r2SCAN+D3(BJ) gives trigonal VSTe (P3m1) (on the lattice of SnSTe) (remark: without LO-TO splitting) a highest phonon wavenumber at q = 0 (without LO–TO splitting) of 248 cm⁻¹. PET-OMAD-S (machine-learned potential) predicts that cubic Zr2MoRu (Fm-3m) (remark: without LO-TO splitting) has a highest phonon wavenumber at q = 0 (without LO–TO splitting) of 198 cm⁻¹. DFT-HSE06 gives tetragonal Pt5Au (P4/mmm) (-1.2% biaxial strain in the (001) plane) (remark: without LO-TO splitting) a highest phonon wavenumber at q = 0 (without LO–TO splitting) of 183 cm⁻¹. DFT-PBEsol gives LiNbIrIn (F-43m) (remark: without LO-TO splitting) a highest phonon wavenumber at q = 0 (without LO–TO splitting) of 407 cm⁻¹.